Calculated properties

| Formula | Symmetry | System | Functional | Remark | Result |
|---|---|---|---|---|---|
| cubic strontium oxide (100)/orthorhombic Rb2PtS2(001) junction | - | - | r2SCAN+rVV10 with HSE06 band edges | - | valence offset (film less substrate) -1.37 eV; conduction offset (film less substrate) 0.997 eV |
| AuPb/alumina interface | - | - | DFT (r2SCAN) | a learned potential made the glass; this method failed a lab check: effective work function on HfO₂ | effective work function 4.04 eV |
| hafnium(0001) in contact with β-YF3-structured yttrium fluoride (001) | - | - | r2SCAN+rVV10 | - | spacing 1.80 Å |
| D03 TaW3 | - | partner: Zn(0001) | a learned potential, on a structure that it relaxed and DFT didn't | - | work of adhesion to Zn(0001) by a learned potential, on a structure that it relaxed and DFT didn't 3.70 J/m²; wetting ratio with Zn(0001) by a learned potential, on a structure that it relaxed and DFT didn't 3.07 |
| ClF2In3 | P21/m, #11 | - | r2SCAN+rVV10 | - | magnetic moment 0.0 μB per atom |
| Zn0.1875Cd0.8125Te–Cd0.0625Mg0.9375Te heterointerface, coherently strained to (001)-oriented Zn0.125Cd0.875Te | - | - | HSE06+SOC | - | electron barrier from the first layer into the second 0.836 eV; hole barrier from the first layer into the second 0.653 eV; calculated first layer's gap 1.33 eV; calculated second layer's gap 2.82 eV |
| F-43m ZnSe(110) on Pnma MoO3(100) | - | - | r2SCAN+rVV10 with HSE06 band edges | - | valence offset (film less substrate) 2.63 eV; conduction offset (film less substrate) 1.76 eV |
| monoclinic tantalum oxynitride (100)/orthorhombic zirconia(100) junction, fit 2 | - | - | r2SCAN+rVV10 with HSE06 band edges | - | valence offset (film less substrate) 1.07 eV; conduction offset (film less substrate) -1.35 eV |
| cubic iron rhodium (100) contact on cubic calcium selenide (100) | - | - | r2SCAN+rVV10 with HSE06 band edges | this method failed a lab check: a barrier's change between two metals on one substrate | electron barrier 0.658 eV; hole barrier 2.19 eV |
| GaAs (gallium arsenide) | - | - | DFT (r2SCAN) | - | strain at the best match to Si(001) that keeps its symmetry 3.9 %; smallest cell that fits Si(001) within 2% 133 Å²; strain at the best simple match to Si(001) that keeps its symmetry 3.9 %; strain at the best simple match to Si(001) 3.9 % |
| orthorhombic dinickel silicide (001) contact on tetragonal tellurium dioxide (100) | - | - | r2SCAN+rVV10 with HSE06 band edges | this method failed a lab check: a barrier's change between two metals on one substrate | electron barrier 2.20 eV; hole barrier 1.92 eV |
| 2L-CoBr2 | - | - | r2SCAN+rVV10 | this method failed a lab check: normal stiffness | normal stiffness 44.3 GPa/nm |
| Sr(BF4)2 (strontium tetrafluoroborate) | P-4n2, #118 | - | DFT (r2SCAN) | - | strain at the best match to Ge(001) that keeps its symmetry 5.0 %; strain at the best simple match to Ge(001) that keeps its symmetry 5.0 %; strain at the best simple match to Ge(001) 5.0 % |
| orthorhombic yttrium orthoaluminate (001)/rhombohedral lanthanum aluminate (11-20) junction | - | - | r2SCAN+rVV10 with HSE06 band edges | - | valence offset (film less substrate) -0.0668 eV; conduction offset (film less substrate) 2.05 eV |
| osmium/zinc sulfide (001) contact | - | - | DFT (r2SCAN) | - | interface energy 2.45 J/m² |
| Fdd2 Sr3P4(100) on P63/mmc WSe2(0001) | - | - | r2SCAN+rVV10 | - | work of separation 0.167 J/m²; shortest distance across 3.29 Å; interface dipole -0.00851 eV |